Computed values

hexagonal Ca₃(BO₃)As in P6₃/mmc was studied in r2SCAN meta-GGA, where its static dielectric constant equals 12.9.
Within r2SCAN+rVV10, trigonal BaCa₂Se₃ in P3̄m1 is found to have a mean Ba on-site force constant of 83 N/m, a mean Ca on-site force constant of 71 N/m and a mean Se on-site force constant of 75 N/m.
Within r2SCAN+rVV10, CrSbSe3 in P21/m (at 600 K) is found to have a phonon frequency below which 50% of the heat is carried for a grain size of 100 nm of 45 cm-1 and a phonon frequency below which 90% of the heat is carried for a grain size of 100 nm of 106 cm-1.
Within r2SCAN meta-GGA, trigonal BaPdMoO₆ in P312 is found to have a vibrational contribution to the free energy at 50 K of 65 meV/atom, a vibrational contribution to the free energy at 100 K of 62 meV/atom, a vibrational contribution to the free energy at 200 K of 51 meV/atom, a vibrational contribution to the free energy at 298 K of 32 meV/atom, a vibrational contribution to the free energy at 600 K of -62 meV/atom and a vibrational contribution to the free energy at 1000 K of -241 meV/atom.
Within r2SCAN meta-GGA, wurtzite CdS in P6₃mc is found to have a mean static relative permittivity εs of 8.8, a mean energy ⟨ħω⟩ of the polar phonon modes of 37 meV and a mean phonon frequency of 22 meV. Experiment gives it a static permittivity of 9.53 (300 K, for longitudinal acoustic mode).
tetragonal ordered Mg₀.₅Hg₀.₅S in P4̄m2 was studied in r2SCAN meta-GGA, where its Mg-projected mean phonon frequency equals 254 cm-1, its Hg-projected mean phonon frequency equals 56 cm-1 and its S-projected mean phonon frequency equals 238 cm-1.
Within r2SCAN meta-GGA, tetragonal Rb₂PdH₄ in P4₂/mnm is found to have a mean Rb on-site force constant of 27 N/m, a mean Pd on-site force constant of 294 N/m and a mean H on-site force constant of 75 N/m.
Within r2SCAN meta-GGA, rhombohedral LuBiO₂ in R3̄m (300 K) is found to have a frequency ω at which the normalized cumulative κL reaches 50% of 67 cm-1 and a frequency ω at which the normalized cumulative κL reaches 90% of 263 cm-1.
Within r2SCAN meta-GGA, cubic Mg₆GeO₈ in Fm3̄m (remark: without LO-TO splitting) is found to have a top zone-centre optical mode of 630 cm-1.
monoclinic Mn₅CrO₁₂ in C2/m (600 K) was studied in r2SCAN+U+rVV10, where its frequency ω at which the normalized cumulative κL reaches 50% equals 153 cm-1 and its frequency ω at which the normalized cumulative κL reaches 90% equals 331 cm-1.
LiFe(AsO4)(OH) in P-1 was studied in r2SCAN+U, where its enthalpy of formation equals -1.69 eV/atom.
Electrons in ScSeS in P-1 was studied in HSE06 + spin-orbit coupling, where its Seebeck coefficient at 300 K and a carrier concentration of 1e+18 cm⁻³ equals -650 μV/K, its Seebeck coefficient at 300 K and a carrier concentration of 1e+19 cm⁻³ equals -452 μV/K, its Seebeck coefficient at 300 K and a carrier concentration of 1e+20 cm⁻³ equals -258 μV/K and its Seebeck coefficient at 300 K and a carrier concentration of 1e+21 cm⁻³ equals -75 μV/K.
trigonal Yb₂O₂S in P3̄m1 was studied in r2SCAN meta-GGA, where its convex hull distance ΔE_hull equals 0.0 meV/atom, its E_coh equals 5.61 eV/atom, its D_calc equals 8.75 g/cm^3 and its SOC-corrected formation energy equals -3.125 eV/atom. In the lab, Yb2O2S (P-3m1) shows a density of 8.69 g/cm³ (X-ray).
CuInSnSe4 in I-4 was studied in r2SCAN+rVV10 and r2SCAN (remark: signs depend on the cell's orientation), where its piezoelectric constant e14 equals -0.15 C/m², its piezoelectric constant e15 equals 0.14 C/m², its piezoelectric constant e31 equals 0.09 C/m² and its piezoelectric constant e36 equals -0.25 C/m².
monoclinic CaTiSi₂O₇ in C2 was studied in r2SCAN meta-GGA, where its refractive index for light polarized at θ = 21° from z and φ = 180° from x equals 1.879, its nb equals 1.913 and its refractive index for light polarized at θ = 69° from z and φ = 0° from x equals 1.925.
Conduction-band electrons in tetragonal ordered MgSe₀.₅S₀.₅ in P4̄m2 was studied in HSE06 + spin-orbit coupling, where its Seebeck coefficient at 300 K and a carrier concentration of 1e+18 cm⁻³ equals -319 μV/K, its Seebeck coefficient at 300 K and a carrier concentration of 1e+19 cm⁻³ equals -140 μV/K and its Seebeck coefficient at 300 K and a carrier concentration of 1e+20 cm⁻³ equals -38 μV/K.
tetragonal CaMnSb₂ in P4/nmm was studied in r2SCAN+rVV10 (remark: In frozen waves, with the same functional and other k-points, the mode nearest to the one at 125i cm⁻¹ lies at 73i, so that frequency is doubtful), where its bulk modulus (K) equals 43 GPa.
CaAgScS3 in P21/m was studied in r2SCAN meta-GGA (remark: without LO-TO splitting), where its top zone-centre optical mode equals 316 cm-1.
tetragonal ZnAlBS₄ in I4̄ was studied in r2SCAN meta-GGA (remark: signs depend on the cell's orientation), where its r41^el equals 1.18 pm/V, its r63^el equals 1.19 pm/V, its r51^el equals 0.07 pm/V and its r13^el equals 0.07 pm/V.
Within r2SCAN meta-GGA, monoclinic Na₃Sc(BO₃)₂ in P2₁/c is found to have an enthalpy of formation of -2.68 eV/atom.
P-type transport in monoclinic LiAs in P2₁/c was studied in r2SCAN + spin-orbit coupling (remark: The undoped crystal's own electrons and holes change the coefficient by 10 μV/K or more up to 10¹⁹ per cm³ at 900 K, and the second set's often at heavier doping and lower temperature too. Those values hang on the gap, and on giving electrons and holes the same relaxation time. r2SCAN usually makes a gap too narrow. HSE06 gives these bands a gap of 0.98 eV), where its Seebeck coefficient at 900 K and a carrier concentration of 1e+18 cm⁻³ equals 232 μV/K, its Seebeck coefficient at 900 K and a carrier concentration of 1e+19 cm⁻³ equals 421 μV/K, its Seebeck coefficient at 900 K and a carrier concentration of 1e+20 cm⁻³ equals 251 μV/K and its Seebeck coefficient at 900 K and a carrier concentration of 1e+21 cm⁻³ equals 93 μV/K.
Within r2SCAN meta-GGA, Zn2Ti3O8 in P4332 is found to have a Zn-projected mean phonon frequency of 186 cm-1, a Ti-projected mean phonon frequency of 306 cm-1 and an O-projected mean phonon frequency of 455 cm-1.
Within r2SCAN+U and HSE06, MgMo2O2(PO4)2 in P1 is found to have a highest polar LO phonon frequency of 1209 cm-1.
rhombohedral MgPt₃(SO₄)₆ in R3 was studied in r2SCAN and HSE06, where its max. longitudinal piezo coefficient e equals 0.26 C/m², its maximum longitudinal piezoelectric strain coefficient equals 5.3 pC/N, its highest piezoelectric d constant for shear deformation equals 6.2 pC/N, its absolute hydrostatic piezoelectric constant dh equals 2.5 pC/N, its longitudinal piezoelectric g constant maximised over direction equals 84.2 mV m/N and its largest squared electromechanical coupling coefficient for thickness vibration equals 1.6 %.
tetragonal Zn₃BeTe₄ in I4̄2m was studied in r2SCAN+rVV10 and r2SCAN (remark: signs depend on the cell's orientation), where its piezoelectric constant e14 equals 0.07 C/m² and its piezoelectric constant e36 equals 0.08 C/m².
Within r2SCAN meta-GGA, SiO2 in Cm is found to have a highest polar LO phonon frequency of 1259 cm-1.
black dioptase (CuSiO₃) (300 K) was studied in r2SCAN meta-GGA, where its median mean free path of heat-carrying phonons equals 83 nm, its median speed of heat-carrying phonons equals 3.4 km/s and its median lifetime of heat-carrying phonons equals 22 ps.
Within r2SCAN+rVV10, EuPSe3 in P21/c (at 600 K) is found to have a frequency ω at which the normalized cumulative κL reaches 50% of 27 cm-1 and a frequency ω at which the normalized cumulative κL reaches 90% of 66 cm-1.
Within r2SCAN meta-GGA, orthorhombic Ca₂PF in Pmmn (300 K) is found to have a phonon frequency below which 50% of the heat is carried for a grain size of 100 nm of 119 cm-1 and a phonon frequency below which 90% of the heat is carried for a grain size of 100 nm of 236 cm-1.
Within r2SCAN+U, Ba2MnSi2O7 in P-421m (at 600 K) is found to have a lattice thermal conductivity κL in the a direction of 1.6 W/mK, a lattice thermal conductivity along [010] of 1.6 W/mK and a lattice thermal conductivity κl in the c direction of 1.2 W/mK.
Within r2SCAN+U and HSE06, Ca2MnVO7 in Cm (remark: signs depend on the cell's orientation) is found to have a piezoelectric constant e31 of -0.06 C/m², a piezoelectric constant e32 of 0.04 C/m², a piezoelectric constant e33 of 0.02 C/m² and a piezoelectric constant e35 of -0.03 C/m².
Co3VSe2S2 in Cmm2 was studied in r2SCAN and HSE06, where its ε_inf equals 13.3, its lattice contribution to the permittivity ε_latt equals 0.43, its optical index n equals 3.65, its refractive index anisotropy (Δn) equals 0.994, its reflectivity below the band gap equals 0.325 and its electronic polarizability αe equals 30.1 Å³ per formula unit.